Simulation summary

r²SCAN + SOC predicts that holes in Li3TbBi2 [P-3m1] (remark: The undoped crystal's own electrons and holes change the coefficient by 10 μV/K or more up to 10²⁰ per cm³ at 300 K, up to 10²⁰ at 600 K and up to 10²⁰ at 900 K, and the second set's often at heavier doping and lower temperature too. Those values, of which some even have their sign reversed, hang on the overlap, and on giving electrons and holes the same relaxation time. r2SCAN can close a real gap. In the DFT code and without spin-orbit coupling, HSE06 gives these bands a gap of 0.02 eV) has a Seebeck coefficient at room temperature and a carrier concentration of 1e+18 cm⁻³ of -17 μV/K, a Seebeck coefficient at room temperature and a carrier concentration of 1e+19 cm⁻³ of -16 μV/K, a Seebeck coefficient at room temperature and a carrier concentration of 1e+20 cm⁻³ of -7 μV/K and a Seebeck coefficient at room temperature and a carrier concentration of 1e+21 cm⁻³ of 15 μV/K.